Computed values

InAl4BAs6 (No. 156), Ti at the In position (TiIn), 1/4 substitution
functional: r²SCAN
remark: doubtful
substitution energy: -0.41 eV

SrCa5Se6 (No. 12)
functional: r²SCAN+D3(BJ)
hole mass (harmonic mean over directions): 0.429 m_e

Hf7TiC8 (P4/mmm)
functional: MVS
density of states within about 0.4 eV of the Fermi level: 0.114 states/eV per atom

ordered TiTa0.5Nb0.5C2 (No. 47), neutral Nb vacancy (VNb), 32 atoms per supercell, pure elements as reference
functional: mBEEF
remark: doubtful: it includes the strain energy of another functional's geometry
formation energy: 6.26 eV

ZrNi4Ag (No. 216), neutral antisite Ag on the Ni sublattice (AgNi), 24-atom simulation cell
functional: r²SCAN
density of states within about 0.4 eV of the Fermi level: 0.640 states/eV per atom

Rb2TiBr4I2 (No. 12), (010) facet, 15.0 Å thick film
functional: HSE06
computed band gap: 2.39 eV

In2GaAs2Sb (No. 164), (10-10) facet, 6.8 Å thick film
functional: PET-OMat-S (machine-learned potential)
surface energy: 0.30 J/m2

Mg2In5Bi (No. 55)
functional: HSEsol
density of states within about 0.4 eV of the Fermi level: 0.391 states/eV per atom